the gas-phase reaction Sr(triaz)2 → Sr(triaz) + triaz, triaz: 1,3-diisopropyltriazenido; PBE0-D3(BJ); Sr-N bond length to the leaving ligand in the reactant: 2.489 Å; Σ(Wiberg-Mayer bond orders) to the leaving ligand: 0.40; QTAIM charge of the leaving ligand in the reactant: -0.82 e; D_e to unrelaxed fragments: 414 kJ/mol